Crystal  Space group  Case  Functional  Remark  Result
Sc2Sb2Se3Te3  Cm  sheet, 2 layers  rVV10  doubtful  electron affinity χ 4.22 eV
TiNb7Al4C4  P3m1  Ge substituting for C (site 2 of 4), 25% Ge  DFT (r2SCAN)  -  near-Fermi-level density of states (DOS, window half-width ≈ 0.4 eV) 0.440 states/eV per atom
(0 1 0)-oriented monoclinic Ni₃Sb₂As₂ surface  P2₁/c  6.4 Å slab  DFT (PBEsol)  -  surface energy σ 1.08 J/m^2
tetragonal intermetallic Ag₆Al  I4/mmm  -  DFT (PBEsol)  -  bulk modulus B0 117 GPa